the CoS + S channel of gas-phase CoS2 dissociation was studied in r2SCAN-D4//ωB97X-D3(BJ) (remark: not checked against measurements; a ground state's spin is unsure), where its bond dissociation energy at 0 K equals 2.86 eV.
Within r2SCAN, an In atom (neighbours O at 2.11, 2.14, 2.14, 2.16 and 2.43 Å; H at 1.89 Å; nearest metal In at 3.23 Å; 1.89 Å from the defect) at interstitial H (charge -1; as H on metal; nearest metals In at 1.9 Å, In at 1.9 Å, In at 2.6 Å, In at 2.6 Å and In at 3.8 Å) in amorphous In2O3 (remark: not checked against measurements; a learned potential made the glass; usually not the lowest form at this charge; without the cell's charged background, about 0.2 eV higher per unit of positive charge; with the core hole its sign may differ) is found to have an initial-state In 1s binding-energy shift (relative to its element's mean in the defect-free film) of -0.10 eV and an initial-state In 1s binding-energy shift (relative to the same atom without the defect) of -0.11 eV.
The reaction HfCl4 → HfCl3* + Cl* on clean Cu(100) (10 Pa gas pressure, 1.01 nm² cell) was studied in transition-state theory on rev-vdW-DF2//r2SCAN+rVV10 (remark: this method missed its lab check on sticking probabilities), where its Arrhenius activation energy of the reaction from the adsorbed state (250 °C) equals 0.28 eV, its log10 of the rate constant of the reaction from the adsorbed state in s⁻¹ (250 °C) equals 10.8, its log10 of the reverse rate constant in s⁻¹ (250 °C) equals 11.5 and its log10 of the forward rate per site in s⁻¹, ignoring the reverse reaction (250 °C) equals 4.1.
Within r2SCAN, an O atom (neighbours Zn at 1.84 Å (which has 3 O), Zn at 2.01 Å (4 O), Zn at 2.08 Å (4 O), Zn at 2.35 Å (5 O); 3.54 Å from the defect) at an O vacancy (charge +2; the missing O was bonded to 1 In and 3 Zn; nearest metals In at 2.1 Å, Zn at 2.3 Å, Zn at 2.7 Å, Zn at 3.1 Å and Zn at 3.2 Å) in amorphous In-Zn oxide (In:Zn = 1:3) (remark: not checked against measurements; a learned potential made the glass; without the cell's charged background, about 0.2 eV higher per unit of positive charge; with the core hole its sign may differ) is found to have an initial-state O 1s binding-energy shift (relative to its element's mean in the defect-free film) of 0.23 eV and an initial-state O 1s binding-energy shift (relative to the same atom without the defect) of 0.86 eV.
a freestanding (001)-oriented tetragonal ZrO2 (P42/nmc) thin film with a thickness of 6 cation layers (indexed with a = 3.6 Å, b = 3.6 Å, c = 5.2 Å, clean slab biaxially strained by -1.5%) was studied in r2SCAN+rVV10 (remark: not checked against measurements), where its in-plane stress along the cell's 5.01 Å edge (of the equally strained bulk crystal, positive if tensile) equals -9.18 GPa, its in-plane stress perpendicular to the cell's 5.01 Å edge (of the equally strained bulk crystal, positive if tensile) equals -9.18 GPa, its in-plane shear stress magnitude along the cell's 5.01 Å edge (of the equally strained bulk crystal) equals 0.04 GPa, its surface stress along the cell's 5.01 Å edge (positive if tensile) equals 2.79 N/m, its surface stress perpendicular to the cell's 5.01 Å edge (positive if tensile) equals 2.79 N/m and its magnitude of the shear surface stress along the cell's 5.01 Å edge equals 5.78 N/m.
the Σ27 (115)[1-10] symmetric tilt grain boundary in diamond-cubic C was studied in HSE06 (remark: from thin grains and few k-points, so it can be tenths of an eV off; a lower structure may exist), where its theoretical band gap equals 5.57 eV, its highest occupied level relative to the bulk valence band maximum equals -0.41 eV and its lowest empty level relative to the bulk conduction band minimum equals -0.19 eV.
gaseous ZnCl(NMe2) (name: chloro(dimethylamido)zinc) was studied in ωB97M-V//ωB97X-D3(BJ), where its N 2p share of the orbital emptied by vertical ionization equals 75 %, its H 1s share of the orbital emptied by vertical ionization equals 18 % and its root-mean-square radius of the orbital emptied by vertical ionization equals 1.5 Å.
Within HSE06-D3(BJ)//r2SCAN+rVV10, a full inhibitor layer of butanoic acid (bound by nPrCOOH + OH* → C4H7O2* + H2O) on amorphous HfO2 film surface with an areal OH density of 6.7/nm² (5.0 molecules per nm² in a 1.19 nm² surface cell) (remark: r2SCAN+rVV10 missed its lab check on layers' densities and losses; one patch of a glass that a learned potential made) is found to have a mean reaction energy per molecule of -0.69 eV and a reaction energy of putting back the most weakly held molecule of -0.24 eV.
The reaction InCl(g) → InCl* (adsorption of a growth species) on H-passivated GaP(001) 2×2 surface (one H on each dimer, 1.18 nm² cell) was studied in r2SCAN+rVV10, where its change in the cell's outward dipole (with the molecule adsorbed, from the slab before adsorption) equals 0.04 e Å.
A metal with a share of the trapped electrons at an O vacancy holding one H (charge -1; with two electrons trapped on metals) in amorphous InGaZnO4 was studied in r2SCAN (remark: such values missed their lab check, which had only other elements; a learned potential made the glass; some sites may ionize in a larger cell; some sites aren't minima in HSE06; some sites include a lasting rearrangement of the glass; most sites are probably less stable than at charge +1), where its size of the quadrupole coupling C_Q of ¹¹⁵In (mean over 36 sites where that is In) equals 286 MHz, its size of the quadrupole coupling C_Q of ¹¹⁵In (lowest of 36 sites where that is In) equals 75 MHz, its size of the quadrupole coupling C_Q of ¹¹⁵In (highest of 36 sites where that is In) equals 530 MHz, its scatter (1σ) of the size of the quadrupole coupling C_Q of ¹¹⁵In (over 36 sites where that is In) equals 100 MHz, its size of the quadrupole coupling C_Q of ¹¹⁵In (mean over the 11 sites where it's bonded to 3 O) equals 339 MHz and its size of the quadrupole coupling C_Q of ¹¹⁵In (mean over the 16 sites where it's bonded to 4 O) equals 260 MHz.
Within RPBE on r2SCAN+rVV10 geometries, a shorted capacitor of wurtzite Al0.67Sc0.33N (0001) between Pt(111) electrodes (8 cation planes thick, ordered alloy with zigzag chains of the rarer cation, fcc Pt strained to fit the film, abrupt single-domain model, with 1/3 N removed for each outermost cation at its top interface, polarized toward the top interface) (remark: not checked against measurements; a band edge may be pinned at the Fermi level) is found to have an out-of-plane electric field in the film (negative if it opposes the polarization) of -7.0 MV/cm.
Within CCSD(T)//PBE0-D3(BJ), the gas-phase reaction InCp + HF → InF + CpH (remark: not checked against measurements; the barrier from the reactants' complex may be much higher) is found to have an activation enthalpy at 298 K (one step, from separated reactants) of 35.2 kJ/mol.
The etch step (*O)3Ti(OH) + HF(g) + H2O(g) → (*O)3TiF + H2O(g) + H2O(g) (HF replacing OH, with H2O as the proton's relay; Ti in place of the reacting Si atom) on α-cristobalite SiO2(101) with 4.9 single silanols per nm² (1.63 nm² cell) was studied in RPBE//r2SCAN+rVV10 (remark: not checked against measurements), where its reaction energy (from the separated reactants to the separated products) equals -0.58 eV, its reaction energy (from the separated reactants to the adsorbed products, before desorption) equals -1.23 eV and its desorption energy of both gaseous products equals 0.65 eV.
The reaction [C5H7O2]* + HfCl4 → Cl* + [C5H7O2]HfCl3* at a full inhibitor layer of acetylacetone (enol) (bound by Hacac + OH* → C5H7O2* + H2O; 2.0 per nm²), less one molecule per cell, on amorphous TiO2 film surface with an areal OH density of 4.1/nm² (10 Pa gas pressure, 1.46 nm² cell) was studied in transition-state theory on rev-vdW-DF2//r2SCAN+rVV10 (remark: not checked against measurements; from a constrained structure, not a true saddle; one patch of a glass that a learned potential made; with estimated vibrations), where its log10 of the rate constant of the reaction from the adsorbed state in s⁻¹ (250 °C) equals 7.4.
Within a collision-limit estimate on ωB97M(2)//PBE0-D3(BJ), the gas-phase reaction Ge(vinyl)4 → Ge(vinyl)3 + vinyl (remark: not checked against measurements) is found to have a log10 of an upper bound on the high-pressure rate constant in s⁻¹ (200 °C) of -21.0, a log10 of an upper bound on the high-pressure rate constant in s⁻¹ (300 °C) of -13.9 and a log10 of an upper bound on the high-pressure rate constant in s⁻¹ (400 °C) of -9.0.
Within LAK, TiRuSi [Ima2] (after r2SCAN structural relaxation, unit cell with c < a < b) is found to have a mean Fermi velocity of 2.90 ×10⁵ m/s.
Within PBEsol on HSE06 geometries, Mg on Si's site in diamond cubic Si [Fd-3m] (charge -1, spin 1/2, about C3v symmetry, nucleus: Si with 4 Si at 2.32 to 2.36 Å, 2.32 Å from the atom with the most spin, mean of 3 alike) (remark: rough, as it's sensitive to the k-mesh; the isotropic part lacks core polarization) is found to have an isotropic ²⁹Si hyperfine coupling a of 3.29 MHz and an axial ²⁹Si hyperfine coupling b (A∥ = a + 2b) of -2.38 MHz.
an isolated Cu adatom on W(110) with 25% Ti in the top layer was studied in r2SCAN+rVV10 (remark: the added element's arrangement is assumed), where its distance to the nearest W atom (at the easiest hop's saddle) equals 2.44 Å, its height above the clean surface's outermost atom (at the easiest hop's saddle) equals 1.94 Å, its Bader charge (at the easiest hop's saddle) equals -0.29 e and its magnitude of its Hirshfeld spin moment (at the easiest hop's saddle) equals 0.00 μB.
The reaction O-H* + HfCl4 → O-HfCl3* + HCl at a full inhibitor layer of 3-hexyne (bound by hexyne + H* → C6H11*; 2.7 per nm²) on OH-terminated a-MoO3 (4.1 OH/nm²) as a model for molybdenum native oxide (1.46 nm² of surface per supercell) was studied in HSE06-D3(BJ)//r2SCAN+rVV10 (remark: not checked against measurements; from a constrained structure, not a true saddle; one patch of a glass that a learned potential made; the products lie above the transition state), where its transition-state energy (relative to the separated reactants) equals -0.04 eV and its shift of the transition-state energy by the inhibitor (inhibited less uninhibited surface, each at its best site) equals 0.47 eV.
a metal-ferroelectric-metal stack of (001)-oriented P4mm KNbO3 and Pd(001) electrodes at zero bias (17 cation planes thick, ending in NbO2, fcc Pd strained to fit the film, abrupt single-domain model, at the interface that the polarization points toward) was studied in r2SCAN+rVV10 (remark: not checked against measurements), where its areal density of contacts from the film's O to the electrode's Pd equals 12.7 per nm², its shortest length of contacts from the film's O to the electrode's Pd equals 2.19 Å, its mean length of contacts from the film's O to the electrode's Pd equals 2.19 Å, its areal density of contacts from the film's Nb to the electrode's Pd equals 25.4 per nm², its shortest length of contacts from the film's Nb to the electrode's Pd equals 2.87 Å and its mean length of contacts from the film's Nb to the electrode's Pd equals 2.87 Å.
HCN adsorbed on Mo/Si-terminated tetragonal MoSi2(110) was studied in detailed balance with unit sticking on r2SCAN+rVV10//rev-vdW-DF2 (remark: the same calculation in rev-vdW-DF2 missed its lab check on binding energies), where its log10 of the desorption rate constant in s⁻¹ (200 °C) equals -7.3, its log10 of the desorption rate constant in s⁻¹ (300 °C) equals -3.0 and its log10 of the desorption rate constant in s⁻¹ (400 °C) equals 0.0.
an isolated pair of neutral N and Os atoms (lowest electronic state found, classical scattering by the repulsive part of the potential, N striking Os at rest, by laboratory energy) was studied in scalar-relativistic r2SCAN (remark: not checked against measurements), where its nuclear stopping cross section (at 107 eV) equals 35.7 eV Å², its nuclear stopping cross section (at 322 eV) equals 68.3 eV Å², its nuclear stopping cross section (at 1074 eV) equals 119 eV Å² and its nuclear stopping cross section (at 3221 eV) equals 172 eV Å².
layered hexagonal (held flat) Al0.67Sc0.33N with La on 2.08% of the cation sites (stress-free, one quasi-random Al31Sc16LaN48 cell) was studied in r2SCAN+rVV10 (remark: not checked against measurements), where its energy relative to the wurtzite phase equals 101.0 meV per formula unit.
Within HSE06, a carbon substitutional on nitrogen in AlN (using elemental reference phases for the atomic chemical potentials) (remark: not checked against measurements) is found to have a formation energy with Fermi level in mid gap of 3.96 eV, a most stable charge with Fermi level in mid gap of -1 e, a formation energy with Fermi level at valence band top (charge +4) of 3.84 eV, a formation energy with Fermi level at valence band top (charge +3) of 4.02 eV, a formation energy with Fermi level at valence band top (charge +1) of 4.41 eV and a formation energy with Fermi level at valence band top (charge 0) of 5.09 eV.
Within r2SCAN+rVV10, carbon in an interstitial position in CdI2-type HfS2 (remark: the spin is unsure; a lower state may be missing) is found to have a unpaired electrons (charge +4) of 0.0, a unpaired electrons (charge +2) of 0.0, a unpaired electrons (charge +1) of 1, a unpaired electrons (charge -1) of 1, a unpaired electrons (charge -2) of 0.0 and a local moment on the C atom (charge +1, in its PAW sphere) of 0.19 μB.
Within HSE06 on r2SCAN geometries, N-substituted SiGe (F-43m, 3.12% N occupancy on the Ge site, 7.3×10²⁰ cm⁻³) (neutral dopants periodically arranged in the ordered alloy, cell fixed to the undoped r2SCAN one, site point group 3m, spin-orbit interaction omitted) (remark: not checked against measurements; the conduction band edge is ill-defined) is found to have a shift on doping of the lowest level into which the conduction band edge splits (minority spin) of -0.183 eV, a spectral weight of the lowest level into which the conduction band edge splits (minority spin) of 39 %, a shift on doping of the second-lowest level into which the conduction band edge splits (minority spin) of 0.079 eV, a spectral weight of the second-lowest level into which the conduction band edge splits (minority spin) of 25 %, a shift on doping of the third-lowest level into which the conduction band edge splits (minority spin) of 0.208 eV and a spectral weight of the third-lowest level into which the conduction band edge splits (minority spin) of 29 %.
Within LDA, Yb-doped wurtzite GaN with Yb on 4.17% of cation sites (stress-free, Ga46Yb2N48 SQS supercell, one configuration, monodomain) (remark: the same calculation in r2SCAN+rVV10 missed its lab check) is found to have a piezoelectric constant d33 of 3.4 pm/V, a piezoelectric constant d31 of -1.7 pm/V, a piezoelectric constant d15 of -3.6 pm/V and a piezoelectric constant d33,f of a clamped film (along c) of 2.41 pm/V.
Within r2SCAN, Mo migration by the vacancy mechanism in RuAl [Pm-3m] (on Al's site, paired with a vacancy of Al) is found to have a Bader charge of Mo (in the lowest state) of 0.85 e, a magnetic moment of Mo (in the lowest state) of 0.01 μB, a relaxation volume (in the lowest state) of 1.6 Å³, a shortest Mo-Ru distance (in the lowest state) of 2.54 Å and a shortest Mo-Al distance (in the lowest state) of 2.97 Å.
Within r2SCAN, a carbon–germanium defect pair (C_Si–Ge_Si) in β-Si3N4 (charge 0, Cs symmetry, local vibrational mode: the 3rd highest of 4, in a phonon gap) (remark: its lab check passed, but had no case like this; may lie within the host's longitudinal optical band) is found to have a harmonic wavenumber of 770 cm-1 and a harmonic wavenumber (¹³C in place of ¹²C at the defect's C) of 761 cm-1.
TiCl4 adsorbed on N/Ti-terminated TiN(100) was studied in r2SCAN+rVV10//rev-vdW-DF2 (remark: the same calculation in rev-vdW-DF2 missed its lab check on binding energies), where its harmonic free energy of adsorption at 10 Pa (200 °C) equals -2.96 eV, its harmonic free energy of adsorption at 10 Pa (300 °C) equals -2.67 eV and its harmonic free energy of adsorption at 10 Pa (400 °C) equals -2.39 eV.
A manganese substitutional on silicon in 4H-SiC (at the h site of Si, total magnetic moment 4 μ_B for q = -1 and 5 μ_B for q = -2) was studied in r2SCAN (remark: such barriers missed their lab check, and real ones can be far lower), where its classical capture barrier from the configuration-coordinate curves (electron capture at charge -1) equals 0.07 eV, its Marcus capture barrier (electron capture at charge -1) equals 0.08 eV and its Marcus capture barrier (hole capture at charge -2) equals 2.09 eV.
The reaction Mo(CO)6 → Mo(CO)6* (between the inhibitors) at a full inhibitor layer of 2,2,6,6-tetramethyl-3,5-heptanedione (enol) (bound by Hthd → C11H19O2* + ½ H2; 1.3 per nm²) on bare Mo(110) (1.54 nm² cell) was studied in optB88-vdW//r2SCAN+rVV10 (remark: not checked against measurements; the top may be a constrained point on the way into the layer), where its transition-state energy (relative to the separated reactants) equals -0.43 eV and its activation barrier (from the adsorbed state) equals 0.15 eV.